1. Ca4N2HI (R-3m, rhombohedral): HLE16 me* 1.28 m_0
2. 4H hexagonal Ag, +2% biaxial strain in the (0001) plane: PBEsol near-Fermi-level density of states (DOS, window half-width ≈ 0.2 eV) 0.275 states/eV per atom, average vF 13.44 10⁵ m/s, direction-averaged in-plane stress σip (positive for tension) 3.633 GPa
3. TlCu3O2 (P2), at 10 GPa: r2SCAN density 9.000 g/cm^3, avg. NN distance rNN 1.959 Å, shortest Tl–neighbor distance in the first coordination shell 2.674 Å, dilatation ΔV/V -18.42 %
4. MoRh6Si (P4/mmm, tetragonal): r2SCAN volume per atom 13.7 Å³ per atom